Computed values

wurtzite AlN in P6_3mc, hexagonal, calcium–titanium complex (Ca_Al–Ti_Al), charge +1, spin 1/2, about C1 symmetry, nucleus: Ti with 4 N at 1.85 to 1.93 Å, part of the defect, 4.76 Å from the atom with the most spin | DD-PBE0 on HSE06 geometries | site spin magnetisation (Voronoi-cell integration) 0.000 electrons
sinoite (Si2N2O), manganese substituting for silicon (Mn_Si), charge -1, spin 2, about C1 symmetry, nucleus: Si with 1 O at 1.64 Å and 3 N at 1.68 to 1.74 Å, 3.16 Å from the atom with the most spin | PBEsol on HSE06 geometries | site spin magnetisation (Voronoi-cell integration) 0.014 electrons
zinc-blende GaP in F-43m, cubic, oxygen–vacancy complex (O_P–V_Ga), charge 0, spin 1, about C3v symmetry, nucleus: Ga with 4 P at 2.36 to 2.37 Å, 4.65 Å from the atom with the most spin, mean of 3 alike | HSE06 | site spin magnetisation (Voronoi-cell integration) -0.001 electrons | net s-electron spin within the atom's projector augmented-wave sphere -0.001 electrons | PAW-sphere p spin population of the atom -0.002 electrons | integrated d spin density inside the atomic PAW sphere 0.001 electrons
4H-SiC in P63mc, S on C's site next to interstitial N, 4H polytype, charge 0, spin 1/2, on the hexagonal site of C, about C1 symmetry, nucleus: Si with 4 C at 1.88 to 1.89 Å and 1 Si at 2.63 Å, 2.63 Å from the atom with the most spin | DD-PBE0 on HSE06 geometries (remark: this charge is never the stable one) | site spin magnetisation (Voronoi-cell integration) 0.058 electrons